DFT results

We ran r²SCAN+SOC on the (110) surface plane of MoAs$_{2}$ (molybdenum diarsenide) (C2/m) (9.1 Å thick) and found that its work function is 4.77 eV. We ran PBEsol on the (101) BiLa$_{2}$Te surface (I4$_{1}$/amd) (11.6 Å thick) and found that its surface energy is 0.79 J/m2. When neutral arsenic on the antimony site (AsSb) (site 3 of 5) in As$_{2}$In$_{7}$Sb$_{5}$ (P1) (42-atom cell, chemical potentials of the pure elements) is calculated with r²SCAN+D4 (remark: doubtful: it includes the strain energy of another functional's geometry), the defect formation energy is -0.20 eV. We ran LDA on the (100) Al$_{3}$As$_{2}$P surface (C2) (5.9 Å thick) and found that its ionization energy is 5.53 eV. When a platinum atom occupying a ruthenium lattice site (PtRu) in Ge$_{2}$MgRu$_{2}$ (P4/mbm) (site fraction 1/12) is calculated with r2SCAN, the density of states within about 0.4 eV of the Fermi level is 0.339 states/eV per atom. We ran r2SCAN on MgYPd4Sn2 (R-3m) and found that its volume is 18.1 Å³/atom. When the (100) CrMo$_{8}$ surface (I4/mmm) (9.3 Å thick) is calculated with HSEsol, the calculated band gap is 0.00 eV. When the (110) CoHfNiZr surface (Amm2) (6.3 Å thick) is calculated with HSE06, the work function is 4.00 eV. When the (110) MnNiSn surface (F$\bar{4}$3m) (6.1 Å thick) is calculated with r²SCAN+rVV10, the surface energy is 1.56 J/m2. We ran vdW-DF-cx on the (001) Ga$_{2}$Ti surface (I4$_{1}$/amd) (12.1 Å thick) (remark: doubtful: it includes the strain energy of another functional's geometry) and found that its surface energy is 1.57 J/m2. When CoPt$_{4}$ (I4/m) is calculated with PBEsol+SOC, the density of states within about 0.2 eV of the Fermi level is 1.299 states/eV per atom, the largest spin moment on one atom is 1.914 μB and the largest orbital moment on one atom, in size is 0.036 μB. We ran HISS on CaIn3Bi2 (C2/c) and found that its density of states within about 0.4 eV of the Fermi level is 0.313 states/eV per atom. When the (010) Al$_{2}$As$_{3}$In surface (Cc) (18.5 Å thick) is calculated with PBEsol, the calculated band gap is 0.96 eV. We ran HSE06 on AgClI$_{2}$Na$_{2}$ (Immm) and found that its calculated band gap is 3.12 eV. When the (010) As$_{3}$Ba surface (P2$_{1}$/c) (15.7 Å thick) is calculated with HSEsol, the work function is 4.06 eV. We ran PBEsol+DMFT on the (101) Au$_{4}$Fe surface (I4/mmm) (8.4 Å thick) and found that its largest lasting moment of a d shell in the paramagnet is 2.835 μB and its largest instantaneous moment of a d shell is 2.938 μB.